DFT results

V3W3N4 [P4mm, No. 99], Va(N)^{0} center (site 3 of 4), 40-atom host supercell / DFT-r2SCAN / density of states within about 0.4 eV of the Fermi energy: 0.487 states/eV per atom
TaWSe4 [P-6m2, No. 187], Sb(W) center, on 1 of 4 sublattice sites / DFT (LDA) / density of states within about 0.4 eV of the Fermi energy: 0.498 states/eV per atom
Hf4NbC5 [R-3m, No. 166], P(C) center (site 3 of 3), on 1 of 20 sublattice sites / mBEEF / density of states within about 0.4 eV of the Fermi energy: 0.205 states/eV per atom
BaSi2 (barium silicide) [R-3m, No. 166], Ge(Si) center (site 2 of 2), on 1 of 16 sublattice sites / DFT-r2SCAN / density of states within about 0.4 eV of the Fermi energy: 0.274 states/eV per atom
ScNbPd14 [P4/mmm, No. 123], Cd(Pd) center (site 2 of 5), on 1 of 28 sublattice sites / DFT-HSE06 / density of states within about 0.4 eV of the Fermi energy: 0.561 states/eV per atom
Bi4SeS2 [R-3m, No. 166], S(Se)^{0} center, 28-atom host supercell / PBEsol+D3(BJ) / density of states within about 0.4 eV of the Fermi energy: 0.201 states/eV per atom
Ni [Fm-3m], Re substituting for Ni, 1 in 27 / OFR2 / density of states within about 0.4 eV of the Fermi energy: 1.353 states/eV per atom / spin polarization near the Fermi level: -54.42 % / net magnetic moment of the simulation cell (spin only): 14.76 μ_B / maximum spin magnetic moment on a single atom: 0.739 μ_B
Ba9Ga4 [I4/m] / HISS / density of states within about 0.4 eV of the Fermi energy: 0.987 states/eV per atom
Mg4IrRhSn2 [P-6m2, No. 187] / BLYP / density of states within about 0.4 eV of the Fermi energy: 0.395 states/eV per atom
Ta4AlGe [P4/mcc], Nb substituting for Ta, 1 in 16 / DFT-r2SCAN / density of states within about 0.4 eV of the Fermi energy: 0.565 states/eV per atom
CaAu8Al4 [C2/m, No. 12], Al(i)^{0} center, 26-atom host supercell / DFT-r2SCAN / density of states within about 0.4 eV of the Fermi energy: 0.285 states/eV per atom
Mn3CuAl4 [P4/mmm, No. 123], Cd(Mn) center (site 2 of 2), on 1 of 12 sublattice sites / DFT-PBEsol / density of states within about 0.4 eV of the Fermi energy: 0.518 states/eV per atom / spin polarization near the Fermi level: -32.28 % / net magnetic moment of the simulation cell (spin only): 23.87 μ_B / maximum spin magnetic moment on a single atom: 2.353 μ_B
Ca2CuO3 (dicalcium cuprate) [Immm, No. 71], H(O) center (next to 1 Cu), 3.7% H substitution / r2SCAN+D3(BJ) / density of states within about 0.4 eV of the Fermi energy: 0.143 states/eV per atom
Sr2In3 [C2/m, No. 12], Pb(In) center (site 1 of 3), on 1 of 18 sublattice sites / DFT-PBEsol / density of states within about 0.4 eV of the Fermi energy: 0.723 states/eV per atom
TiFe3C [Pm-3m, No. 221] / DFT-PBEsol / density of states within about 0.4 eV of the Fermi energy: 0.654 states/eV per atom
Fe3O4 (triiron tetraoxide) [I41/amd, No. 141] / DFT-PBEsol / density of states within about 0.4 eV of the Fermi energy: 0.872 states/eV per atom / spin polarization near the Fermi level: -93.55 %
Ba2Zn3In2 [C2/m, No. 12] / DFT-r2SCAN / density of states within about 0.4 eV of the Fermi energy: 0.672 states/eV per atom
Hf2ZrTiSi8 [C222], Al substituting for Si (next to 2 Hf, 5 Si, 2 Ti and 1 Zr), 12.5% Al / DFT (LDA) / density of states within about 0.4 eV of the Fermi energy: 0.442 states/eV per atom
Ta2Fe7NiRh2 [Pm, No. 6], long dopant–dopant distance / DFT (LDA) / density of states within about 0.4 eV of the Fermi energy: 1.098 states/eV per atom / spin polarization near the Fermi level: -2.42 % / net magnetic moment of the simulation cell (spin only): 23.09 μ_B / maximum spin magnetic moment on a single atom: 1.708 μ_B
CaIrGaAl [R3m], neutral Ga vacancy, 52-atom cell / r2SCAN+SOC / density of states within about 0.4 eV of the Fermi energy: 0.404 states/eV per atom
CrTiHfN3 [P3m1, No. 156], v(Cr)^{0} center, 24-atom host supercell / DFT-PBEsol (remark: not the ground state) / density of states within about 0.4 eV of the Fermi energy: 0.304 states/eV per atom / spin polarization near the Fermi level: -24.43 % / net magnetic moment of the simulation cell (spin only): 4.383 μ_B / maximum spin magnetic moment on a single atom: 1.598 μ_B
CaCuPtGe2 [I-4m2, No. 119], v(Ge)^{0} center, 25-atom host supercell / DFT-PBEsol / density of states within about 0.4 eV of the Fermi energy: 0.416 states/eV per atom
BaIr8P4 [P-1, No. 2], S(P) center, on 1 of 8 sublattice sites / DFT-r2SCAN / density of states within about 0.4 eV of the Fermi energy: 0.392 states/eV per atom
LaI2 (lanthanum diiodide) [Cm, No. 8], v(La)^{0} center, 36-atom host supercell / optB88-vdW / density of states within about 0.4 eV of the Fermi energy: 0.686 states/eV per atom